Calculated properties

Within rev-vdW-DF2 on r2SCAN+rVV10 geometries, the reaction Ga-O + H2O → Ga-OH + H-O of one molecule with one Ga-O bond in amorphous InGaZnO4 (at one 1.84 Å bond picked as typical, with the attacked Ga bonded to 4 O, and the leaving O to 2 Ga and 1 Zn at angles of 115° and 122° to the bond) (remark: not checked against measurements; a learned potential made the glass; other bonds change too; the search is unsure in glasses with a metal) is found to have a pre-reaction complex (PRC) formation energy from the free gas molecule and the empty glass host of 0.68 eV.

a rearranged form of fluorinated α-Al2O3(1-102), with terminal F and bridging F, after replacing 4.9 O per nm² by 2 F each (1.22 nm² cell) was studied in r2SCAN+rVV10 (remark: a rebuilt layer, which a real surface needn't reach), where its valence band edge of the top half of the slab, referenced to the vacuum level equals -9.22 eV and its LUMO level of the upper half of the slab relative to vacuum equals -2.95 eV.

the clean Ru(10-10) surface with adsorbed C6H5NH2 (coverage 1.09 per nm², intact) was studied in r2SCAN+rVV10 (remark: this method missed its lab check), where its adsorption energy (negative if bound) equals -3.29 eV.

a free-standing (100) film of 6 cation layers cut from polar orthorhombic (Pca21) ZrO2 (polar axis c, with 1 HCl taken up on each face per 26 Å² cell) was studied in r2SCAN on r2SCAN+rVV10 geometries (remark: not checked against measurements; the bare film is only metastable), where its mean HCl uptake energy per molecule, relative to the adsorbate-free film (negative if downhill) equals -1.497 eV.

A C atom (in C9H17N2Zr; bonded to 3 H and N; one of 4 alike) of reacted ZrCp(NMe2)3 (split into C9H17FN2Zr (with F from the slab, on F) and C2H6N (on Si)) on F-terminated Si(100)-(2×1) (one F per dimer atom) (coverage 0.85 per nm²) was studied in r2SCAN ΔSCF on r2SCAN+rVV10 geometries (remark: not checked against measurements; other products may be lower), where its C 1s binding energy shift with respect to C bound to 3 H and one N in gas-phase CpZr(NMe2)3 equals 0.39 eV, its initial-state part of the C 1s shift (relative to C bonded to 3 H and N in gaseous ZrCp(NMe2)3) equals 1.27 eV and its final-state (screening) part of the C 1s shift relative to C bonded to 3 H and N in gaseous ZrCp(NMe2)3 equals -0.88 eV.

Within transition-state theory on RPBE//r2SCAN+rVV10, the etch step *Mo + *NH2 + HF(g) → *Mo-F + NH3(g) (HF turning NH2 into NH3; once the site has reacted with 2 HF) on clean β-Mo2N(001) surface (1.44 nm² cell) (remark: not checked against measurements; a barrierless path may exist; a higher saddle may lie on the way; its electronic state is in doubt; r2SCAN+rVV10's magnetism here may be an artefact; the products lie above the transition state; the surface is metastable, as it has a lower form) is found to have a base-10 logarithm of the forward rate per unoccupied site in s⁻¹, from the gas at 1 Torr, 600 °C of 2.4, a log10 of the surface reaction rate constant in s⁻¹ at 25 °C, from the adsorbed state of 7.0, a log10 of the surface reaction rate constant in s⁻¹ at 250 °C, from the adsorbed state of 9.6 and a log10 of the surface reaction rate constant in s⁻¹ at 600 °C, from the adsorbed state of 11.1.

gaseous InCl2(StBu) (name: (tert-butanethiolato)dichloroindium) was studied in binary-encounter-Bethe (BEB) theory on G0W0 levels//ωB97X-D3(BJ) (remark: this method missed its lab check), where its peak total electron-impact ionisation cross-section equals 25.9 Å².

Within rev-vdW-DF2, a single I atom bound to the Si-terminated tetragonal MoSi2(112) slab already carrying 14.5 O adatoms per nm² (1.24 nm² cell) (remark: the surface itself rearranges; the layer rearranges into a lower form than its reference; the layer has a lower arrangement that the search missed; may include a further rebuilding of the surface) is found to have a work function change upon adsorption, ΔΦ of -0.45 eV.